Computed values

interstitial hydrogen near the Si(001)/SiO2 interface (model 2) (Δz = 7.3 Å into Si from interface 1, 2 Si bonded in the +1 state, 1 Si in the -1 state) was studied in HSE06 hybrid DFT (remark: one site in one model; a metastable level; this method missed its lab check), where its trap energy ET − EV for the +1/0 transition, referenced to the Si valence band equals 0.95 eV, its depth of the (+1/0) transition level below the Si conduction band edge equals 0.17 eV, its trap energy ET − EV for the +1/0 transition, with respect to the a-SiO2 valence band equals 4.70 eV and its Ec − E(+1/0), amorphous SiO2 equals 2.77 eV.